Al3AsSb2 (space group #119) by PET-OMat-S (machine-learned potential) -> formation energy -0.23 eV/atom
anatase-type SnO2 (space group I41/amd) by MACE-MPA-0 (machine-learned potential) -> formation energy -1.75 eV/atom; vs experiment: SnO2 (tetragonal, P42/mnm): formation enthalpy = -580.7 kJ/mol (298 K)